Calculated properties

formula & symmetry & method & onset of fast impact ionization (II) by conduction electrons in one-shot GW [eV] & hole energy at the onset of rapid impact ionization from G₀W₀ [eV] & G0W0 quasiparticle lifetime of electrons 15 eV above the conduction band minimum [fs] & calculated G₀W₀ bandgap E$_{g}$ entering the impact ionisation rates [eV] & measured \\
\hline
cubic cesium potassium antimonide & - & G0W0 from r2SCAN & 4.8 & 7.2 & 0.49 & 2.55 & band gap = 1.0 eV (cubic, AlCu2Mn type, p-type) \\
rhombohedral MoSi$_{2}$N$_{4}$ & R3m & G0W0 from r2SCAN & 6.4 & 6.2 & 0.98 & 2.54 & MoSi2N4 (P-6m2): band gap = 1.94 eV (film, 2D layer grown by CVD) \\